{"formula": "trigonal ScAgS₂", "sg": "#164", "xc": "DFT-PBEsol", "c13 [GPa]": 58.54, "c33 [GPa]": 145.4, "c44 [GPa]": 12.14, "ν_VRH": 0.370, "vL (polycrystal) [km s⁻¹]": 4.899, "transverse elastic wave velocity in the polycrystal [km s⁻¹]": 2.228}